DFT results

HSE06-D3(BJ)//r2SCAN+rVV10 run on α-cristobalite SiO2(101) with 4.9 single silanols per nm², reaction O-BH2* + NH3 → O-BH(NH2)* + H2 (co-reactant's ligand exchange; following O-H* + BH3 → O-BH2* + H2; the grafted B is bonded to one O of the surface), 1.63 nm² cell finished: E_LUMO − E_vac of the slab after reaction, with any gaseous byproduct removed = -1.11 eV
r2SCAN run on anatase-phase TiO₂ (space group I41/amd) with 6.25% of the Ti atoms replaced by Si (1.8×10²¹ cm⁻³), host at its undoped r2SCAN lattice constants, with an ordered array of neutral impurities (remark: not checked against measurements) finished: mean lattice strain Δa/a on cell relaxation = -0.511 %, c-axis lattice strain upon cell relaxation = -0.498 %, relative linear expansion perpendicular to c expected on cell optimization = -0.518 %, linear lattice strain per unit dopant concentration = -2.79 Å³, calculated band gap change due to dopant-induced lattice strain alone = 0.020 eV
HISS run on Si-site vacancy close to the SiO₂/Si₀.₅Ge₀.₅(001) interface with relaxed Si₀.₅Ge₀.₅, at a depth of 3.3 Å in the Si₀.₅Ge₀.₅ from interface 2, with 2 Ge + 2 Si as nearest neighbors (remark: one site in one model; one charge is only metastable; a nearby site is lower; a lower state of another sort isn't counted; includes a wider rearrangement of the stack; the same calculation in HSE06 missed its lab check) finished: thermodynamic charge-state transition energy (+1/0) from the valence band top of Si₀.₅Ge₀.₅ = -0.05 eV
HSE06 ΔSCF on r2SCAN+rVV10 geometries run on (100) surface of Si₀.₅Ge₀.₅ with each dimer capped by OH at silicon and H at germanium, the groups alternating sides along the row, C atom (in C4H10Al; bonded to 2 H, C and Al; one of 2 alike) of reacted AlEt3 (split into C4H11AlO (with OH from the slab, with no bond to the surface) and C2H5 (on Si)), surface concentration Γ = 0.82 nm⁻² (remark: its lab check passed, but had no case like this; one random arrangement of the alloy; other products may be lower) finished: binding energy Eb of the carbon 1s level with respect to the vacuum level of the surface without adsorbates (calibrated to one measured line) = 288.63 eV